Calculations on La3Rh7Au2 [No. 166] with r2SCAN meta-GGA yield an interband imaginary permittivity ε″ at 3 eV of 17 and an interband imaginary permittivity ε″ at 5 eV of 8.4.
Calculations on Ba2Ag5Al5 [No. 47] with r2SCAN meta-GGA yield an interband imaginary permittivity ε″ at 3 eV of 11 and an interband imaginary permittivity ε″ at 5 eV of 5.0.
With r2SCAN meta-GGA, we obtain for Pd6AuZn [P4/mmm] an interband imaginary permittivity ε″ at 0.5 eV of 83, an interband imaginary permittivity ε″ at 0.75 eV of 43, an interband imaginary permittivity ε″ at 1 eV of 32, an interband imaginary permittivity ε″ at 1.25 eV of 28, an interband imaginary permittivity ε″ at 1.5 eV of 22 and an interband imaginary permittivity ε″ at 2 eV of 17.
Calculations on Sr2Ag5Zn4 [No. 69] with r2SCAN meta-GGA yield an interband imaginary permittivity ε″ at 3 eV of 4.6 and an interband imaginary permittivity ε″ at 5 eV of 3.6.
With r2SCAN meta-GGA, we obtain for MnB4 [Pnnm] an interband imaginary permittivity ε″ at 0.5 eV of 11, an interband imaginary permittivity ε″ at 0.75 eV of 14, an interband imaginary permittivity ε″ at 1 eV of 15, an interband imaginary permittivity ε″ at 1.25 eV of 15, an interband imaginary permittivity ε″ at 1.5 eV of 10 and an interband imaginary permittivity ε″ at 2 eV of 13.
Calculations on La4Rh2In5 [P2/m] with r2SCAN meta-GGA yield an interband imaginary permittivity ε″ at 3 eV of 11 and an interband imaginary permittivity ε″ at 5 eV of 7.4.
With r2SCAN meta-GGA, we obtain for ScCu12 [No. 139] an interband imaginary permittivity ε″ at 0.5 eV of 155, an interband imaginary permittivity ε″ at 0.75 eV of 63, an interband imaginary permittivity ε″ at 1 eV of 34, an interband imaginary permittivity ε″ at 1.25 eV of 19, an interband imaginary permittivity ε″ at 1.5 eV of 13 and an interband imaginary permittivity ε″ at 2 eV of 13.
With r2SCAN meta-GGA, we obtain for Pd5TlSe [No. 123] an interband imaginary permittivity ε″ at 0.5 eV of 33, an interband imaginary permittivity ε″ at 0.75 eV of 32, an interband imaginary permittivity ε″ at 1 eV of 34, an interband imaginary permittivity ε″ at 1.25 eV of 39, an interband imaginary permittivity ε″ at 1.5 eV of 37 and an interband imaginary permittivity ε″ at 2 eV of 22.
With r2SCAN+rVV10, we obtain for Ba2PdBi2 [C2/m] an interband imaginary permittivity ε″ at 0.5 eV of 25, an interband imaginary permittivity ε″ at 0.75 eV of 16, an interband imaginary permittivity ε″ at 1 eV of 14, an interband imaginary permittivity ε″ at 1.25 eV of 11, an interband imaginary permittivity ε″ at 1.5 eV of 9.7 and an interband imaginary permittivity ε″ at 2 eV of 11.
Calculations on Zr8C3ON4 [R-3m] with r2SCAN meta-GGA yield an interband imaginary permittivity ε″ at 0.5 eV of 60, an interband imaginary permittivity ε″ at 0.75 eV of 51, an interband imaginary permittivity ε″ at 1 eV of 31, an interband imaginary permittivity ε″ at 1.25 eV of 14, an interband imaginary permittivity ε″ at 1.5 eV of 7.9 and an interband imaginary permittivity ε″ at 2 eV of 4.3.
Calculations on AuSb2P [No. 8] with r2SCAN meta-GGA yield an interband imaginary permittivity ε″ at 3 eV of 17 and an interband imaginary permittivity ε″ at 5 eV of 5.2.
Calculations on Sc8P3OS3 [No. 166] with r2SCAN meta-GGA yield an interband imaginary permittivity ε″ at 0.5 eV of 48, an interband imaginary permittivity ε″ at 0.75 eV of 40, an interband imaginary permittivity ε″ at 1 eV of 22, an interband imaginary permittivity ε″ at 1.25 eV of 15, an interband imaginary permittivity ε″ at 1.5 eV of 9.2 and an interband imaginary permittivity ε″ at 2 eV of 6.1.
With r2SCAN meta-GGA, we obtain for AlB2-type tantalum diboride an interband imaginary permittivity ε″ at 3 eV of 7.2 and an interband imaginary permittivity ε″ at 5 eV of 9.6.
Calculations on Sr2Pd3AuSn4 [No. 115] with r2SCAN meta-GGA yield an interband imaginary permittivity ε″ at 0.5 eV of 74, an interband imaginary permittivity ε″ at 0.75 eV of 40, an interband imaginary permittivity ε″ at 1 eV of 28, an interband imaginary permittivity ε″ at 1.25 eV of 24, an interband imaginary permittivity ε″ at 1.5 eV of 19 and an interband imaginary permittivity ε″ at 2 eV of 9.4.
Calculations on Sr5Au4Ge [No. 123] with r2SCAN meta-GGA yield an interband imaginary permittivity ε″ at 3 eV of 6.9 and an interband imaginary permittivity ε″ at 5 eV of 4.5.
Calculations on Ag2Al [No. 8] with r2SCAN meta-GGA yield an interband imaginary permittivity ε″ at 0.5 eV of 81, an interband imaginary permittivity ε″ at 0.75 eV of 48, an interband imaginary permittivity ε″ at 1 eV of 30, an interband imaginary permittivity ε″ at 1.25 eV of 21, an interband imaginary permittivity ε″ at 1.5 eV of 19 and an interband imaginary permittivity ε″ at 2 eV of 19.
With r2SCAN meta-GGA, we obtain for Sr2Pt2GaAl [Ibam] an interband imaginary permittivity ε″ at 0.5 eV of 31, an interband imaginary permittivity ε″ at 0.75 eV of 23, an interband imaginary permittivity ε″ at 1 eV of 21, an interband imaginary permittivity ε″ at 1.25 eV of 18, an interband imaginary permittivity ε″ at 1.5 eV of 13 and an interband imaginary permittivity ε″ at 2 eV of 9.8.
Calculations on ScZrN2 [No. 123] with r2SCAN meta-GGA yield an interband imaginary permittivity ε″ at 3 eV of 1.9 and an interband imaginary permittivity ε″ at 5 eV of 6.1.
Calculations on Sc3TiTa3N8 [No. 166] with r2SCAN meta-GGA yield an interband imaginary permittivity ε″ at 0.5 eV of 32, an interband imaginary permittivity ε″ at 0.75 eV of 18, an interband imaginary permittivity ε″ at 1 eV of 8.1, an interband imaginary permittivity ε″ at 1.25 eV of 7.5, an interband imaginary permittivity ε″ at 1.5 eV of 9.9 and an interband imaginary permittivity ε″ at 2 eV of 4.0.
With r2SCAN meta-GGA, we obtain for TaAgZn2 [P4/mmm] an interband imaginary permittivity ε″ at 3 eV of 12 and an interband imaginary permittivity ε″ at 5 eV of 8.7.
Calculations on Pd2Au3In [No. 70] with r2SCAN meta-GGA yield an interband imaginary permittivity ε″ at 3 eV of 9.0 and an interband imaginary permittivity ε″ at 5 eV of 5.6.
Calculations on Rh2ZrIn [No. 225] with r2SCAN meta-GGA yield an interband imaginary permittivity ε″ at 0.5 eV of 7.3, an interband imaginary permittivity ε″ at 0.75 eV of 13, an interband imaginary permittivity ε″ at 1 eV of 24, an interband imaginary permittivity ε″ at 1.25 eV of 21, an interband imaginary permittivity ε″ at 1.5 eV of 17 and an interband imaginary permittivity ε″ at 2 eV of 13.
Calculations on La6PtAu5 [No. 71] with r2SCAN meta-GGA yield an interband imaginary permittivity ε″ at 0.5 eV of 47, an interband imaginary permittivity ε″ at 0.75 eV of 27, an interband imaginary permittivity ε″ at 1 eV of 21, an interband imaginary permittivity ε″ at 1.25 eV of 17, an interband imaginary permittivity ε″ at 1.5 eV of 14 and an interband imaginary permittivity ε″ at 2 eV of 18.
Calculations on IrP4 [No. 14] with r2SCAN meta-GGA yield an interband imaginary permittivity ε″ at 3 eV of 9.0 and an interband imaginary permittivity ε″ at 5 eV of 20.
With r2SCAN meta-GGA, we obtain for Ti3ZnN [Pm-3m] an interband imaginary permittivity ε″ at 3 eV of 11 and an interband imaginary permittivity ε″ at 5 eV of 6.3.
Calculations on Sr2MgGa [No. 123] with r2SCAN meta-GGA yield an interband imaginary permittivity ε″ at 0.5 eV of 68, an interband imaginary permittivity ε″ at 0.75 eV of 53, an interband imaginary permittivity ε″ at 1 eV of 25, an interband imaginary permittivity ε″ at 1.25 eV of 13, an interband imaginary permittivity ε″ at 1.5 eV of 12 and an interband imaginary permittivity ε″ at 2 eV of 11.
With r2SCAN meta-GGA, we obtain for MgCrB4 [No. 191] an interband imaginary permittivity ε″ at 0.5 eV of 16, an interband imaginary permittivity ε″ at 0.75 eV of 15, an interband imaginary permittivity ε″ at 1 eV of 18, an interband imaginary permittivity ε″ at 1.25 eV of 22, an interband imaginary permittivity ε″ at 1.5 eV of 21 and an interband imaginary permittivity ε″ at 2 eV of 14.
Calculations on Sc2TiNi2 [No. 71] with r2SCAN meta-GGA yield an interband imaginary permittivity ε″ at 0.5 eV of 84, an interband imaginary permittivity ε″ at 0.75 eV of 55, an interband imaginary permittivity ε″ at 1 eV of 42, an interband imaginary permittivity ε″ at 1.25 eV of 36, an interband imaginary permittivity ε″ at 1.5 eV of 27 and an interband imaginary permittivity ε″ at 2 eV of 16.
With r2SCAN meta-GGA, we obtain for IrGe4 [No. 68] an interband imaginary permittivity ε″ at 0.5 eV of 42, an interband imaginary permittivity ε″ at 0.75 eV of 27, an interband imaginary permittivity ε″ at 1 eV of 23, an interband imaginary permittivity ε″ at 1.25 eV of 23, an interband imaginary permittivity ε″ at 1.5 eV of 26 and an interband imaginary permittivity ε″ at 2 eV of 23.
Calculations on YCu3Au2 [No. 191] with r2SCAN meta-GGA yield an interband imaginary permittivity ε″ at 3 eV of 8.2 and an interband imaginary permittivity ε″ at 5 eV of 5.4.
With r2SCAN meta-GGA, we obtain for LaFe2Ga2B [No. 123] an interband imaginary permittivity ε″ at 0.5 eV of 69, an interband imaginary permittivity ε″ at 0.75 eV of 44, an interband imaginary permittivity ε″ at 1 eV of 28, an interband imaginary permittivity ε″ at 1.25 eV of 19, an interband imaginary permittivity ε″ at 1.5 eV of 20 and an interband imaginary permittivity ε″ at 2 eV of 18.
With r2SCAN meta-GGA, we obtain for ZrTiGa [No. 129] an interband imaginary permittivity ε″ at 0.5 eV of 25, an interband imaginary permittivity ε″ at 0.75 eV of 21, an interband imaginary permittivity ε″ at 1 eV of 31, an interband imaginary permittivity ε″ at 1.25 eV of 29, an interband imaginary permittivity ε″ at 1.5 eV of 24 and an interband imaginary permittivity ε″ at 2 eV of 16.